Computed values

Crystal & System & Method & Remark & ¹⁷O hyperfine coupling (Axx + Ayy + Azz)/3 [MHz] & ¹⁷O dipolar hyperfine coupling T (A∥ = a_iso + 2T) [MHz] & ¹⁷O quadrupole coupling constant [MHz] & net unpaired spin inside the atomic Voronoi polyhedron [electrons] \\
\hline
monoclinic HfO2 & Ca-C pair (Ca_Hf–C_O), charge 0, spin 1, on the O site with 3 Hf at a mean 2.08 Å, about C1 symmetry, nucleus: O with 1 C at 1.33 Å, 2 Hf at 2.11 to 2.80 Å and 1 Ca at 2.25 Å, 1.33 Å from the atom with the most spin & DD-PBE0 on HSE06 geometries & - & -11.8 & 11.7 & -6.20 & 0.273 \\
theta-Al2O3 & vacancy-Hf pair (v_Al–Hf_Al), charge +1, spin 3/2, on the Al site with 4 O at a mean 1.77 Å and the Al site with 4 O at a mean 1.77 Å, about Cs symmetry, nucleus: O with 2 Al at 1.80 to 1.89 Å, with the most spin, mean of 2 alike & DD-PBE0 on HSE06 geometries & the ground state is unsure & -19.6 & -43.7 & -14.8 & 0.866 \\